DFT-HSE06 gives a Ti-for-Al substitution paired with H in an interstitial position (Ti_Al–Hᵢ) in AlN (charge -2, spin 1, about Cs symmetry, nucleus: H with 1 Ti at 1.76 Å and 2 Al at 1.78 Å, part of the defect, 1.76 Å from the atom with the most spin) a smallest-magnitude principal value of the ¹H hyperfine tensor of 1.71 MHz, a ¹H principal hyperfine coupling constant (intermediate in magnitude) of -26.5 MHz and a strongest principal component of the ¹H hyperfine interaction of -26.5 MHz.

DFT-HSE06 predicts that a Ga-for-Si substitution paired with H in an interstitial position (Ga_Si–Hᵢ) in zinc blende SiGe (F-43m, cubic) (an ordered alloy, charge -1, spin 1/2, about Cs symmetry, nucleus: H with 1 Si at 1.58 Å and 1 Ge at 1.72 Å, part of the defect, 1.58 Å from the atom with the most spin) (remark: this charge is never the stable one; probably depends on the cell's size) has a smallest-magnitude principal value of the ¹H hyperfine tensor of -18.3 MHz, a ¹H principal hyperfine coupling constant (intermediate in magnitude) of -43.5 MHz and a strongest principal component of the ¹H hyperfine interaction of -43.6 MHz.

DFT-HSE06 predicts that a N-for-O substitution paired with H in an interstitial position (N_O–Hᵢ) in bixbyite Y₂O₃ (charge -1, spin 1/2, about C1 symmetry, nucleus: H with 1 N at 1.03 Å and 3 Y at 2.37 to 2.53 Å, part of the defect, 2.53 Å from the atom with the most spin) (remark: this charge is never the stable one) has a smallest-magnitude principal value of the ¹H hyperfine tensor of -0.85 MHz, a ¹H principal hyperfine coupling constant (intermediate in magnitude) of 1.42 MHz and a strongest principal component of the ¹H hyperfine interaction of -1.74 MHz.